At the r²SCAN level, CoIO4 in Pnma shows a maximum atom-resolved spin moment of 2.790 μB.